{"formula": "amorphous SiO2 with 4.1 Si-CH3 per nm²", "case": "band of the C-H stretch of CH3 bonded to Si (one mode per cell), slab model with a cell area of 1.5 nm²", "xc": "rev-vdW-DF2", "remark": "such values missed their lab check in r2SCAN+rVV10; one small patch, and a learned potential made the glass", "ν̃_harm [cm^-1]": 3184}
{"formula": "gaseous Au(OH)⁺", "case": "doublet, cation of: hydroxogold", "xc": "ωB97X-D3(BJ)", "ω_1 (harmonic, 3 modes in ascending order) [cm^-1]": 342, "ω_2 (harmonic, 3 modes in ascending order) [cm^-1]": 725, "ω_3 (harmonic, 3 modes in ascending order) [cm^-1]": 3639}
{"formula": "α-aluminum(III) oxide", "sg": "No. 167", "case": "O–C complex (O_i–C_Al), charge +2, C1 symmetry, local vibrational mode: the 4th highest of 5", "xc": "DFT (r2SCAN)", "remark": "its lab check passed, but had no case like this", "ν_harm [cm^-1]": 979, "harmonic LVM frequency (defect carbon as ¹³C instead of ¹²C) [cm^-1]": 971, "harmonic wavenumber after ¹⁶O → ¹⁸O isotopic substitution of the defect's oxygen [cm^-1]": 958, "harmonic vibrational frequency with one ¹⁶O atom 1.43 Å from the defect's O replaced by ¹⁸O [cm^-1]": 967}
{"formula": "beta-Si3N4", "sg": "P63/m", "case": "C on Si's site next to P on Si's site, charge -1, C1 symmetry, local vibrational mode: the 3rd highest of 5, in a phonon gap", "xc": "DFT (r2SCAN)", "remark": "its lab check passed, but had no case like this", "ν_harm [cm^-1]": 818}
{"formula": "clean GaN(10-10)", "case": "band of the antisymmetric Ga-N stretch of NH bonded to three Ga (mixed with the skeletal bend at NH bonded to three Ga; 2 modes per cell) at the reacting site after the step H2O(g) → OH* + H* (at two bonded surface atoms (bare Ga and bare N)), slab model with a cell area of 1.3 nm²", "xc": "DFT (PBEsol)", "remark": "the product may have lower forms; less sure, as it couples to atoms that were held", "intensity-weighted centroid of the harmonic frequencies [cm^-1]": 572}
{"formula": "monoclinic InGaZnO4 (indium gallium zinc oxide)", "sg": "No. 10", "case": "O–Al complex (O_i–Al_Zn), Ga and Zn ordered in rows, charge +1, C1 symmetry, local vibrational mode: the highest of 4, mainly a stretch of O-O", "xc": "RPBE at r2SCAN's lattice", "remark": "its lab check passed, but had no case like this", "ν_harm [cm^-1]": 910}
{"formula": "zincblende Si0.5Ge0.5", "case": "H–Ga complex (H_i–Ga_Si), an ordered alloy, charge 0, Cs symmetry, local vibrational mode: the highest of 4 found about its light atoms, mainly a stretch of Ge-H", "xc": "PBEsol at r2SCAN's lattice", "remark": "rough, as the stretch pulls hard on its neighbours", "harmonic vibrational frequency (64-site supercell, single k-point) [cm^-1]": 1885}
{"formula": "gaseous Hf(SH)⁺", "case": "singlet, cation of: (sulfanyl)hafnium", "xc": "ωB97X-D3(BJ)", "ω_1 (harmonic, 3 modes in ascending order) [cm^-1]": 315, "ω_2 (harmonic, 3 modes in ascending order) [cm^-1]": 492, "ω_3 (harmonic, 3 modes in ascending order) [cm^-1]": 2606}
{"formula": "4H-SiC", "sg": "P63mc", "case": "C on Si's site next to interstitial H, 4H polytype, charge -1, Cs symmetry, local vibrational mode: the 2nd highest of 3, a bend or wag of H across its bond to C", "xc": "DFT (r2SCAN)", "ν_harm [cm^-1]": 1373, "harmonic LVM frequency ω after D-for-H substitution at the defect [cm^-1]": 1020}
{"formula": "diamond-cubic Ge", "sg": "Fd-3m", "case": "interstitial H next to interstitial H, at the measured lattice, charge 0, Cs symmetry, local vibrational mode: the 3rd highest of 4, mainly a rattling of the whole H2 molecule", "xc": "hybrid DFT (HSE06)", "remark": "the cell may be too small", "harmonic vibrational frequency (64-site supercell, single k-point) [cm^-1]": 746}
{"formula": "clean AlN(10-10)", "case": "band of the N-H stretch of NH bonded to three Al (one mode per cell) at the reacting site after the step N2H4(g) → N2H3* + H* (at two bonded surface atoms (bare Al and bare N)), 1.2 nm² cell", "xc": "rev-vdW-DF2", "remark": "the product may have lower forms", "ν̃_harm [cm^-1]": 3315}
{"formula": "diamond cubic elemental silicon", "sg": "No. 227", "case": "N-vacancy complex (VSi–NSi), charge 0, Cs symmetry, local vibrational mode: the highest of 2", "xc": "DFT (r2SCAN)", "ν_harm [cm^-1]": 673, "harmonic vibrational frequency (64-site supercell, single k-point) [cm^-1]": 668, "harmonic wavenumber after ¹⁴N → ¹⁵N isotopic substitution at the defect N atom [cm^-1]": 655}
{"formula": "gaseous TeF2", "case": "name: tellurium difluoride", "xc": "ωB97X-D3(BJ)", "ω_1 (harmonic, 3 modes in ascending order) [cm^-1]": 211, "ω_2 (harmonic, 3 modes in ascending order) [cm^-1]": 643, "ω_3 (harmonic, 3 modes in ascending order) [cm^-1]": 664}
{"formula": "bixbyite diindium trioxide", "case": "O–Mo complex (O_i–Mo_In), charge +3, C1 symmetry, local vibrational mode: the only one found about its light atoms, mainly a stretch of O-O", "xc": "HSE06 at r2SCAN's lattice", "remark": "its lab check passed, but had no case like this; the defect has a further local mode, which wasn't calculated", "ν_harm [cm^-1]": 1024}
{"formula": "rhombohedral perovskite lanthanum aluminium oxide", "case": "H interstitial (H_i), charge +1, C1 symmetry, local vibrational mode: the highest of 3, mainly a stretch of O-H", "xc": "PBEsol at r2SCAN's lattice", "remark": "rough, as the stretch pulls hard on its neighbours", "ν_harm [cm^-1]": 3008}
{"formula": "gaseous PbI2", "case": "name: lead diiodide", "xc": "ωB97X-D3(BJ)", "ω_1 (harmonic, 3 modes in ascending order) [cm^-1]": 52, "ω_2 (harmonic, 3 modes in ascending order) [cm^-1]": 183, "ω_3 (harmonic, 3 modes in ascending order) [cm^-1]": 189}